Computed values

## Al3LuPt2 in P6/mmm
PET-OMAD-S (machine-learned potential) results
mean atomic volume: 16.9 Å³ per atom